Calculated properties

According to TPSS, FeMoB [P-62m, No. 189] has a density of states within about 0.4 eV of the Fermi level of 0.509 states/eV per atom, a spin polarisation near the Fermi level of 17.31 % and a largest spin moment on one atom of 1.166 μB.
According to r2SCAN, a substitutional Al impurity at the Si site (AlSi) in trimolybdenum silicide [Fm-3m, No. 225] (1 in 8) has a density of states within about 0.4 eV of the Fermi level of 0.694 states/eV per atom.
At the PBE level, Pt substituting for Ni in CoNiSi4 [P4/mmm] (1 in 4) shows a density of states within about 0.4 eV of the Fermi level of 0.212 states/eV per atom.
According to PBEsol, V substituting for Ta in TaNb3C4 [Pmm2] (1 in 4) has a density of states within about 0.4 eV of the Fermi level of 0.247 states/eV per atom.
At the r2SCAN+D3(BJ) level, a substitutional Sc impurity at the Zr site (ScZr) (site 1 of 2) in Zr2Hf3S5Te5 [P3m1, No. 156] (16.7% Sc) shows a density of states within about 0.4 eV of the Fermi level of 0.166 states/eV per atom.
At the PBEsol level, a substitutional Pb impurity at the Sb site (PbSb) (6-fold site) in calcium diantimonide [P21/m, No. 11] (1 in 16) shows a density of states within about 0.4 eV of the Fermi level of 0.309 states/eV per atom.
At the r2SCAN level, W3TaSi8 [Fmmm, No. 69] shows a density of states within about 0.4 eV of the Fermi level of 0.210 states/eV per atom.
At the LAK level, SnSi4C [P3m1] (under -1.6% of biaxial strain in the (0001) plane (on the ordered crystal's own axes)) shows a density of states within about 0.4 eV of the Fermi level of 0.222 states/eV per atom.
According to r2SCAN, a substitutional Cr impurity at the W site (CrW) in hP12-tungsten diboride [P63/mmc, No. 194] (1 in 16) has a density of states within about 0.4 eV of the Fermi level of 0.271 states/eV per atom.
According to LDA, Al6SiGe [P-6m2] has a density of states within about 0.4 eV of the Fermi level of 0.435 states/eV per atom, a highest zone-centre vibration of the computed cell of 331.7 cm⁻¹ and an energy of mixing from Al3Ge and Al3Si in the P63/mmc structure of 2.786 meV/atom.
According to PBEsol, a substitutional B impurity at the C site (BC) in tetragonal lanthanum dicarbide [I4/mmm, No. 139] (1 in 16) has a density of states within about 0.4 eV of the Fermi level of 0.308 states/eV per atom.
At the rev-vdW-DF2 level, ordered Sn0.4Si0.1Ge0.5 [R3m, No. 160] shows a density of states within about 0.4 eV of the Fermi level of 0.141 states/eV per atom, a shear modulus (Hill average) of 26.88 GPa, a Young's modulus (Hill average) of 67.21 GPa, an elastic constant C11 of 81.64 GPa, an elastic constant C12 of 27.05 GPa and an elastic constant C13 of 23.77 GPa.
At the PBEsol level, TiWSi4 [P-1, No. 2] shows a density of states within about 0.4 eV of the Fermi level of 0.337 states/eV per atom.
According to r2SCAN, a substitutional Zn impurity at the Al site (ZnAl) (next to 6 Al and 8 Ru) in Al5Cu3Ru2 [P4/mmm, No. 123] (1 in 20) has a density of states within about 0.4 eV of the Fermi level of 0.322 states/eV per atom.
At the PBE level, Al2Zr4CO [P-3m1, No. 164] shows a density of states within about 0.4 eV of the Fermi level of 0.446 states/eV per atom.
At the LDA level, Ir3Cu [Pm-3m, No. 221] shows a density of states within about 0.4 eV of the Fermi level of 1.316 states/eV per atom and an energy of mixing from Ir and Cu in the Fm-3m structure of 236.0 meV/atom.